Computed values

compound	space group	case	functional	remark	ionization energy [eV]	experiment
lead selenide	-	(001) slab, thickness ≈ 9 Å, Mg substituted for the outermost Pb	SCAN	-	5.2	-
ordered InP0.5Sb0.5 (11-20)	R3m	4.4 Å slab	PBEsol	-	5.1	-
ordered In0.4Al0.6P0.8As0.2 (100)	Imm2	8.0 Å slab	PBE	-	5.7	-
AlBN2 (11-20)	R3m	8.5 Å slab	PW91	-	5.0	-
Cd2ZnS3	P3m1	(11-20) surface, 4.1 Å film	PBE+D3(BJ)	-	6.1	-
BN	F-43m	(110) surface, 19.1 Å film	HSE06@PBE	-	7.6	-
TiGeO4 (010)	Cmmm	13.0 Å slab	r2SCAN	-	8.1	-
CuPt-ordered GaAlAs2	R3m	(11-20) surface, 8.0 Å film	PBEsol	-	5.2	-
indium nitride (11-20)	-	5.3 Å slab	revPBE+D3(BJ)	-	5.1	-
ordered Cd0.5Hg0.5Te (11-20)	P3m1	9.2 Å slab	PBE+D3	-	5.2	-
K4PtNiH4 (110)	P4/mmm	11.4 Å slab	HSEsol	doubtful: the step to a band edge, which was taken from another method's bands, may not hold here	2.8	-
wurtzite gallium arsenide (10-10)	P63mc	10.3 Å slab	RPBE+D3	-	4.7	GaAs (F-43m): ionisation energy 5.47 eV (vacuum-cleaved surface)